Simulation summary

At the r²SCAN level, the (N_O–F_O) defect complex in m-zirconium dioxide (charge 0, on the O site with 3 Zr at 2.05 to 2.16 Å and the O site with 4 Zr at 2.15 to 2.27 Å, atom: Zr with 5 O at 2.06 to 2.26 Å, 1 N at 2.12 Å and 1 F at 2.32 Å, 2.1 Å from the defect) shows a net Bader charge on Zr in the ground state of 2.60 e and a change in Zr Bader charge relative to the perfect crystal of -0.06 e.